ordered In0.8Al0.2P0.6Sb0.2As0.2 (Cm) was studied in PBEsol, where its energy of mixing from In4AlP3As2 and In4AlP3Sb2 in the Imm2 structure equals 2.662 meV/atom.